## As substitution for Si at the (101) TB of C54 TiSi2, 1 solute atom per 0.80 nm², axes chosen with a < b < c
r2SCAN results
remark: not checked against measurements
lowest segregation energy, referenced to a substitutional site in bulk TiSi2 (negative values favour segregation): 0.19 eV